Calculated properties

Au substituting for Nb in amorphous NbN, mean over sites by r2SCAN meta-GGA (remark: not checked against measurements; a learned potential made the glass) => substitution energy relative to bulk Au and bulk Nb 3.15 eV
indium phosphide (InP) [F-43m], ordered alloy formed by replacing 1 out of every 8 In atoms with Si, neutral In7SiP8 cell of symmetry F-43m, in shear on (111) along [11-2], other stresses relaxed by RPBE => shear component of the Cauchy stress at an imposed shear strain of 1.4% 0.26 GPa, shear component of the Cauchy stress at an imposed shear strain of 3.5% 0.62 GPa, shear component of the Cauchy stress at an imposed shear strain of 7% 1.17 GPa, shear component of the Cauchy stress at an imposed shear strain of 10.5% 1.61 GPa, shear component of the Cauchy stress at an imposed shear strain of 14% 2.02 GPa, shear component of the Cauchy stress at an imposed shear strain of 17.5% 2.42 GPa
antipolar Pbca phase of ZrO2 with Sc substituted on 12.5% of the cation sites and 3.12% of the O sites vacant for charge compensation, clamped to the polar phase's (001) plane at 0% biaxial strain, in its own lowest orientation, one quasi-random Zr28Sc4O62 cell by DFT-LDA (remark: not checked against measurements) => energy relative to the polar orthorhombic Pca2_1 film -0.4 meV per formula unit
a-InGaZnO4 (cooling rate 270 K/ps), O atom (bonded to 1 In and 3 Zn; 3.99 Å from the defect) at an O vacancy with one H 3.5 Å away (charge -1; as H on metal; the missing O was bonded to 1 In and 3 Zn; the metals nearest to the vacant site are In at 1.6 Å, In at 1.8 Å, Zn at 2.0 Å, Zn at 3.6 Å and In at 3.9 Å) by r2SCAN meta-GGA (remark: such values missed their lab check; a learned potential made the glass; metals trap two of the electrons, and in HSE06 such forms are almost never as stable as charge +1; includes a lasting rearrangement of the glass) => C_Q (e²qQ/h) of ¹⁷O 2.10 MHz, EFG asymmetry parameter η 0.03
wz-ZnO with a cation-site Be concentration of 25%, (0001) film at +1% biaxial strain, one quasi-random Zn36Be12O48 cell, uniform polarization reversal through the layered hexagonal structure by r²SCAN+rVV10 => transition-state cell volume normalised by the number of cation sites 20.56 Å3, c/a at the transition state 1.564, calculated VBM–CBM gap (at the transition state) 2.15 eV
reaction Mo(PhEt)2* + O* → Mo(cyclo[C(CHCH3)CHCHCHCHCH])(PhEt)* + OH* on Mo(111), PhEt: ethylbenzene by r²SCAN+rVV10//rev-vdW-DF2 (remark: the same calculation in rev-vdW-DF2 missed its lab check; an adsorbate's ring lies on the surface, and has nearly left its metal) => E_act vs. separately adsorbed reactants 0.67 eV
ZrSe2 monolayer supported on a polar α-In2Se3-like In2S3 monolayer, 1×1 on 1×1 cells, the polar layer strained to fit, the polar layer's dipole towards ZrSe2, which lies on its fourfold side by HSE06-D3(BJ) on r²SCAN+rVV10 geometries (remark: not checked against measurements) => electrostatic potential jump across the slab, top minus bottom vacuum 1.721 V
amorphous indium-gallium oxide (2:1 In:Ga), O atom (bonded to 1 In and 2 Ga at 1.86 to 2.01 Å), defect-free, quenched sample 6 by HSE06 on r²SCAN geometries (remark: such values missed their lab check; a learned potential made the glass) => C_Q (e²qQ/h) of ¹⁷O 4.73 MHz
unsaturated bond on a Ge atom bonded to three other Ge atoms, close to the interface of GeO2 on Ge(001), 1.5 Å into the Ge from interface 2, total charge 0, reaction: Ge• + H2O → Ge-OH + H by HSE06 hybrid DFT (remark: one path at one site in one model; not checked against measurements) => relative energy of the initial state (zero: separated neutral dangling bond and H2O gas molecule) 0.04 eV
a Ga vacancy near the interface of Si3N4 on the polar faces of Al0.25Ga0.75N, 5.8 Å into the Al0.25Ga0.75N from interface 1, the metal face, (0001), of Al0.25Ga0.75N against Si3N4, at a site bonded to 4 N by HSE06 hybrid DFT (remark: one site in one model; this method missed its lab check) => effective Hubbard correlation energy U of the defect at charge -1 0.54 eV, effective Hubbard correlation energy U of the defect at charge -2 0.38 eV
bare α-quartz SiO2(0001) closed by siloxane bridges, etch step (*O)2SiF2 + HF(g) + H2O(g) → (*O)SiF3 + *OH + H2O(g) (HF breaking the Si-O back bond, with H2O as the proton's relay; once the site has reacted with 2 HF), 1.44 nm² cell by r²SCAN+rVV10 (remark: one edge is a state of the slab's back) => vacuum-aligned lowest unoccupied level of the product slab, free of gaseous products -2.39 eV
the gas-phase ligand exchange CoCl2 + Zn(C2H5)2 → Co(C2H5)Cl + Zn(C2H5)Cl by collision-limit rate theory on ωB97M-V//ωB97X-D3(BJ) (remark: not checked against measurements; no saddle was found, and the real rate may be far lower; the pair may be trapped as a complex) => common logarithm of an upper bound on the second-order rate coefficient in cm³ molecule⁻¹ s⁻¹ at 100 °C in the infinite-pressure limit -9.8, common logarithm of an upper bound on the second-order rate coefficient in cm³ molecule⁻¹ s⁻¹ at 200 °C in the infinite-pressure limit -9.7, common logarithm of an upper bound on the second-order rate coefficient in cm³ molecule⁻¹ s⁻¹ at 300 °C in the infinite-pressure limit -9.6, common logarithm of an upper bound on the second-order rate coefficient in cm³ molecule⁻¹ s⁻¹ at 400 °C in the infinite-pressure limit -9.5
substitutional Ru at the Cu site of the coincident-site heterointerface between Al-terminated θ-phase CuAl2(001) and a two-layer graphene stack, one solute atom per 1.08 nm², matched at 3:20 surface cells, rotated by 15°, graphene strained by 3.5% and -0.4% by RPBE+D4 (remark: not checked against measurements; an idealized interface, with no sites tried inside the graphene; its dispersion energy is unsure; its electronic state is unsure) => minimum segregation energy over all sites, relative to a substitutional site in bulk CuAl2 (negative if bound) -0.33 eV
amorphous phase of In-Ga-Zn-O with 1:2:1 cation stoichiometry, O atom (bonded to 1 In, 1 Ga and 1 Zn; 3.03 Å from the defect) at an O vacancy holding one H (charge +1; as H on metal; the missing O was bonded to 1 In and 2 Ga; nearest metals Ga at 1.6 Å, Ga at 2.8 Å, In at 2.8 Å, In at 2.9 Å and Zn at 3.2 Å) by HSE06 on r²SCAN geometries (remark: such values missed their lab check; a learned potential made the glass) => C_Q (e²qQ/h) of ¹⁷O 5.55 MHz
amorphous phase of In-Ga-Zn-O with 1:1:2 cation stoichiometry, O atom (neighbours Ga at 1.94 Å (which has 4 O), In at 2.10 Å (5 O), In at 2.16 Å (6 O); 1.68 Å from the defect) at an O vacancy (charge +2; the missing O was bonded to 4 In; nearest metals In at 2.3 Å, In at 2.4 Å, In at 2.4 Å, Zn at 2.8 Å and In at 3.3 Å), 1 eV broadening, energy scale calibrated to ZnO's measured peak by r²SCAN with half a core hole (remark: such values missed their lab check; a learned potential made the glass; includes a lasting rearrangement of the glass) => photon energy at which the O K-edge absorption cross section first reaches 0.25 Mb 531.34 eV, centre of gravity of the oxygen K-edge X-ray absorption spectrum over 528–548 eV 538.70 eV, E_peak (O K-edge XAS, peak 1 of 3) 533.5 eV, O K-edge absorption peak energy (2nd of 3 peaks) 538.2 eV, photon energy at the 3rd of 3 O K-edge absorption maxima 546.6 eV
β-Si3N4(0001) functionalized with NH2 at 6.0/nm² and NH at 6.0/nm², band of the scissor of NH2 bonded to Hf and Si (2 modes per cell) at the reacting site after the step N-H* + N-Hf(NH2)3* → (N)2Hf(NH2)2* + NH3 (earlier: HfCl4 binds at N-H and loses Cl as HCl, then NH3 replaces the grafted group's Cl with NH2, releasing HCl (three times)), 1.5 nm² cell by DFT (PBEsol) (remark: not checked against measurements; the product may have lower forms) => IR intensity per cell with the field normal to the surface 6.7 km/mol